Computed values

Within r2SCAN+rVV10, Ni cluster with 5 atoms on Pt(111) (most stable three-dimensional or standing geometry) is found to have a shortest Ni-Ni distance within the cluster of 2.32 Å, a shortest distance to a surface Pt atom of 2.44 Å, a net Bader charge on the cluster of 1.38 e, a net Hirshfeld spin moment on the cluster of 5.8 μB and an adhesion energy against the free cluster frozen in this shape (positive if bound) of 11.15 eV.
Within r2SCAN+rVV10, monolayer MoTe2 with an adsorbed Ni_6 cluster (most stable three-dimensional or standing geometry) (remark: an atom lies within the surface) is found to have a shortest Ni-Ni distance within the cluster of 2.28 Å, a shortest distance to a surface Te atom of 2.39 Å, a net Bader charge on the cluster of -0.65 e, a net Hirshfeld spin moment on the cluster of 1.8 μB and an adhesion energy against the free cluster frozen in this shape (positive if bound) of 8.42 eV.
Within r2SCAN+rVV10, a cluster of 4 Ni atoms on W(110) precovered with 0.5 ML of O at threefold sites in a (2×1) pattern (most stable three-dimensional or standing geometry) is found to have a shortest Ni-Ni distance within the cluster of 2.23 Å, a shortest distance to a surface O atom of 1.89 Å, a net Bader charge on the cluster of 0.23 e, a net Hirshfeld spin moment on the cluster of 2.7 μB and an adhesion energy against the free cluster frozen in this shape (positive if bound) of 7.62 eV.